Simulation summary

[HSE06 + Boltzmann transport with a constant mean free path] YIrSn (space group Pnma, No. 62), r2SCAN structure, axes b < a < c (remark: the same calculation in r2SCAN missed its lab check; a component's sign depends on the scattering that is assumed; so anisotropic that a polycrystal's value can lie far from the mean): initial slope dρ_H/dB of the ordinary Hall resistivity for B ∥ a at 295 K (negative if electron-like) = 3.43 ×10⁻¹⁰ m³/C, normal Hall coefficient at 295 K (low field along b, negative for n-type conduction) = -0.589 ×10⁻¹⁰ m³/C, initial slope dρ_H/dB of the ordinary Hall resistivity at 295 K for B ∥ c (negative if electron-like) = 0.765 ×10⁻¹⁰ m³/C, low-field ordinary Hall constant at 295 K, averaged over field directions (positive if hole-like) = 1.20 ×10⁻¹⁰ m³/C
[r2SCAN + spin-orbit coupling + Boltzmann transport with a constant relaxation time] LaOs4B4 (space group P42/n), r2SCAN structure (remark: the same calculation in r2SCAN missed its lab check on Hall coefficients for a constant mean free path): initial slope dρ_H/dB of the ordinary Hall resistivity for B ∥ a at 295 K (negative if electron-like) = 4.35 ×10⁻¹⁰ m³/C, initial slope dρ_H/dB of the ordinary Hall resistivity at 295 K for B ∥ c (negative if electron-like) = 1.48 ×10⁻¹⁰ m³/C, low-field ordinary Hall constant at 295 K, averaged over field directions (positive if hole-like) = 3.39 ×10⁻¹⁰ m³/C
[r2SCAN + Boltzmann transport with a constant relaxation time] L12 Pt₃Ag, r2SCAN structure (remark: this method missed its lab check on Hall coefficients for a constant mean free path): ordinary Hall coefficient for ωcτ ≪ 1 at 295 K (RH < 0 for electrons) = -1.83 ×10⁻¹⁰ m³/C
[HSE06 + Boltzmann transport with a constant relaxation time] BaIr₂P₂ (space group I4/mmm, No. 139), r2SCAN structure (remark: the same calculation in r2SCAN missed its lab check on Hall coefficients for a constant mean free path; a component's sign depends on the scattering that is assumed): initial slope dρ_H/dB of the ordinary Hall resistivity for B ∥ a at 295 K (negative if electron-like) = 0.852 ×10⁻¹⁰ m³/C, initial slope dρ_H/dB of the ordinary Hall resistivity at 295 K for B ∥ c (negative if electron-like) = -1.67 ×10⁻¹⁰ m³/C, low-field ordinary Hall constant at 295 K, averaged over field directions (positive if hole-like) = 0.013 ×10⁻¹⁰ m³/C